At the PBEsol on r2SCAN+rVV10 geometries level, an unsupported 12-cation-layer (101) slab cleaved from ferroelectric o-ZrO2 (Pca21) (P ∥ c, F⁻(ads) on the P+ face and substitutional F_O on the P− face, 1 of each per 37 Å² cell) (remark: not checked against measurements; rough, as the bare film leaves this phase) shows a reaction energy per pair of surface charges added to the bare film, consuming HF and releasing H2O (negative = favorable) of -2.753 eV. According to PBEsol on r2SCAN+rVV10 geometries, an unsupported 8-cation-layer (011) slab cleaved from ferroelectric o-Hf0.5Zr0.5O2 (Pca21) (P ∥ c, alt. Hf/Zr planes, F⁻ ads. on (+) face, H⁺ ads. on (−) face, 1 each per 37 Å²) (remark: not checked against measurements; the bare film is only metastable) has a total-energy change per pair of compensating surface charges, relative to the bare film, with HF consumed (negative if favored) of -3.206 eV. At the LDA on r2SCAN+rVV10 geometries level, an unsupported 6-cation-layer (100) slab cleaved from ferroelectric o-HfO2 (Pca21) (polar axis along c, each face with 1 extra O in peroxide form per 25 Å² surface cell) (remark: not checked against measurements; the bare film is only metastable) shows an adsorption energy per O atom as peroxide, relative to the bare film and O2 (negative if favorable) of -0.384 eV. According to r2SCAN on r2SCAN+rVV10 geometries, an unsupported monoclinic θ-Al2O3(001) film (C2/m, 6 cation layers) (indexed with a = 11.8 Å, b = 2.9 Å, c = 5.6 Å, (2×1) slab, each surface with 2 adsorbed HF per 34 Å²) (remark: not checked against measurements) has an energy of adsorption on the initially bare film, per HF (negative when energetically favoured) of -3.045 eV.